monoclinic Mo3 N2 W1 (#8) by r2SCAN meta-GGA → lattice parameter a 9.140 Å, b-axis length 4.244 Å, c-axis lattice parameter 8.505 Å, density 11.46 g/cm^3, average nearest-neighbour interatomic distance 2.110 Å, β (conventional cell) 118.6 °